DFT results

Crystal	Symmetry	Functional	ΔHf [eV atom⁻¹]
Ag7Au2	P-62m	r²SCAN	0.0
monoclinic Ag3Au6In	#11	r²SCAN	-0.1